- Ti₈C₇N (space group P4₃32, cubic): r²SCAN modulus of rigidity (G) 207 GPa, elastic modulus (E) 494 GPa
- YSiBO5 (space group P21/c): r²SCAN modulus of rigidity (G) 88 GPa, elastic modulus (E) 221 GPa
- MnZn₇In₁₆Sn₈Sb₃₁I (space group P1, triclinic): r2SCAN+rVV10 modulus of rigidity (G) 21 GPa, elastic modulus (E) 55 GPa
- Cu2MgO4 (space group I41/amd): r2SCAN+U modulus of rigidity (G) 28 GPa, elastic modulus (E) 77 GPa
- La2Ru (space group I4/mmm): r2SCAN+rVV10 modulus of rigidity (G) 9 GPa, elastic modulus (E) 25 GPa
- NdNiGe3 (space group I4mm): r²SCAN modulus of rigidity (G) 46 GPa, elastic modulus (E) 121 GPa
- CuUVO₆ (space group P2₁/c, monoclinic): r²SCAN modulus of rigidity (G) 18 GPa, elastic modulus (E) 48 GPa
- Mo₁₃Se₂₅ (space group R3, rhombohedral): r²SCAN modulus of rigidity (G) 23 GPa, elastic modulus (E) 56 GPa
- Mg₂PtGa (space group Fm-3m, cubic): r²SCAN modulus of rigidity (G) 23 GPa, elastic modulus (E) 64 GPa
- NiPdF8 (space group C2): r2SCAN+rVV10 modulus of rigidity (G) 28 GPa, elastic modulus (E) 72 GPa
- Hf₅Sn₄ (space group P6₃/mcm, hexagonal): r²SCAN modulus of rigidity (G) 69 GPa, elastic modulus (E) 174 GPa
- Mg₂IrGa (space group F-43m, cubic): r2SCAN+rVV10 modulus of rigidity (G) 32 GPa, elastic modulus (E) 88 GPa
- Ca5Tb4Ge10 (space group Cmmm): r²SCAN modulus of rigidity (G) 43 GPa, elastic modulus (E) 105 GPa
- ScNi₆Si₄ (space group P-6m2, hexagonal): r²SCAN modulus of rigidity (G) 79 GPa, elastic modulus (E) 207 GPa
- Y3MnSi5 (space group P-62m): r²SCAN modulus of rigidity (G) 68 GPa, elastic modulus (E) 166 GPa
- PtAg₂ (space group Immm, orthorhombic): r²SCAN modulus of rigidity (G) 43 GPa, elastic modulus (E) 118 GPa
- Zr2FeH5 (space group P4/ncc): r²SCAN modulus of rigidity (G) 77 GPa, elastic modulus (E) 195 GPa
- BaSrAs₂ (space group P-62m, hexagonal): r²SCAN modulus of rigidity (G) 22 GPa, elastic modulus (E) 56 GPa
- Hf₁₇Ge₁₈ (space group P2₁, monoclinic): r²SCAN modulus of rigidity (G) 66 GPa, elastic modulus (E) 169 GPa
- Fe₈Co₁₁Ge₄ (space group P-42m, tetragonal): r²SCAN modulus of rigidity (G) 105 GPa, elastic modulus (E) 268 GPa
- Mg₇MnGa₈Al₈O₃₂ (space group C2, monoclinic): r²SCAN modulus of rigidity (G) 114 GPa, elastic modulus (E) 288 GPa
- Bi₄InTe₇ (space group P-3m1, trigonal): r2SCAN+rVV10 modulus of rigidity (G) 16 GPa, elastic modulus (E) 41 GPa
- Sc₁₂V₈C₁₉ (space group R-3m, rhombohedral): LDA modulus of rigidity (G) 141 GPa, elastic modulus (E) 345 GPa
- Ta₁₂SnSe₃ (space group P4mm, tetragonal): r2SCAN+rVV10 modulus of rigidity (G) 67 GPa, elastic modulus (E) 167 GPa
- V12WN3 (space group R-3): r²SCAN modulus of rigidity (G) 84 GPa, elastic modulus (E) 224 GPa
- YMg₅Si (space group P4/nmm, tetragonal): r²SCAN modulus of rigidity (G) 32 GPa, elastic modulus (E) 79 GPa
- SrSc₂O₄ (space group Fd-3m, cubic): GGA-PBEsol modulus of rigidity (G) 40 GPa, elastic modulus (E) 109 GPa
- Ca₂DyTaO₆ (space group P2₁/c, monoclinic): r²SCAN modulus of rigidity (G) 85 GPa, elastic modulus (E) 215 GPa
- ZnBe₄O₅ (space group Cmc2₁, orthorhombic): r²SCAN modulus of rigidity (G) 124 GPa, elastic modulus (E) 309 GPa
- CoSb2 (space group P21212): r²SCAN modulus of rigidity (G) 72 GPa, elastic modulus (E) 177 GPa
- YAl₃Se₆ (space group P-31c, trigonal): r²SCAN modulus of rigidity (G) 7 GPa, elastic modulus (E) 19 GPa
- NaLa₃SiSe₃ (space group I4₁32, cubic): r²SCAN modulus of rigidity (G) 31 GPa, elastic modulus (E) 77 GPa